DFT results

compound & space group & functional & density of states within about 0.2 eV of the Fermi level [states/eV per atom] \\
\hline
HfTe2 & I4/mmm & DFT-LDA & 1.178 \\